First-principles data

Crystal & Symmetry & System & Theory & Remark & Heat of formation [eV/atom] \\
\hline
K₄ThS₄ & No. 12 & - & DFT (LDA) & doubtful: it includes the strain energy of another functional's geometry & -1.55 \\
MnPd₉Au₂ & No. 123 & - & DFT-PBEsol & - & -0.10 \\
CBr₂Se₄ & No. 33 & - & PET-OMat-S+D3(BJ) (machine-learned potential) & - & 0.06 \\
BaMoSbO₆ & No. 149 & - & DFT-PBEsol & - & -2.07 \\
SnGe₄S₂Te₃ & No. 107 & - & SCAN & doubtful: it includes the strain energy of another functional's geometry & -0.06 \\
Ba₄GeTeIBr & No. 74 & Imma ordering, 50% unlike pairs & DFT-r2SCAN & - & -1.72 \\
Co₃CuNi₄ & No. 10 & - & DFT-HSE06 & doubtful: it includes the strain energy of another functional's geometry & -0.02 \\
Hf₂Pt₃Cu₃ & No. 47 & - & DFT-r2SCAN & - & -0.59 \\
Li₂InAlSSe₃ & No. 1 & - & PET-OMAD-S (machine-learned potential) & - & -0.99 \\
Ta₇Ge & No. 200 & - & DFT-PBEsol & - & -0.12 \\
Ta₅Ag₃ & No. 12 & - & PET-OMat-S (machine-learned potential) & - & 0.39 \\
V₅CuOs₄ & No. 123 & - & PET-OMat-S (machine-learned potential) & - & -0.17 \\
Hf₃Mn₃Ru₄Ir₂ & No. 123 & - & DFT-HSE06 & - & -0.65 \\
Fe₅Co₂Ni & No. 139 & - & PET-OMat-S (machine-learned potential) & - & -0.02 \\
KReBr6 & R-3 & - & DFT-PBEsol & - & -0.78 \\
W8Re & I4/mmm & - & DFT-PBEsol & - & 0.02 \\
CdZn3S2Se2 & Pmm2 & - & DFT-PBEsol & - & -0.70 \\
Be₂Ge₂P₃As & No. 5 & - & DFT-HSE06 & - & -0.32 \\
HfFeNiSi₂ & No. 66 & - & SevenNet-l3i5 (machine-learned potential) & - & -0.73 \\
Li₃TaS₃Te & No. 160 & - & DFT-HSE06 & - & -1.17 \\
Zn₂MgSi₂O₇ & No. 113 & - & DFT-PBEsol & - & -2.21 \\
Ti₂SSe₃ & - & two-dimensional crystal & PET-OMAD-S (machine-learned potential) & - & -1.18 \\
Ir₇NiGe₄ & No. 12 & - & DFT-HSE06 & - & -0.21 \\
Zn₃PbTe₄ & No. 221 & - & optB88-vdW & doubtful: it includes the strain energy of another functional's geometry & -0.16 \\